Compound & System & Method & Remark & (2+/+) thermodynamic transition level below the conduction band edge [eV] & (+/0) thermodynamic transition level below the conduction band edge [eV] & (2+/+) thermodynamic transition level above the valence band edge [eV] & (+/0) thermodynamic transition level above the valence band edge [eV] \\
\hline
self-trapped holes (a peroxide at charge +2) in amorphous InGaZnO4 & on atoms within a few Å of an O site at the top of the valence band, originally bonded to Ga at 1.87 Å, Zn at 1.94 Å, Zn at 2.07 Å & DD-PBE0 & a learned potential made the glass; not checked against measurements, and a related check on crystals missed; a single hole may be bound too weakly; one site in one model & 1.30 & 2.56 & 2.13 & 0.87 \\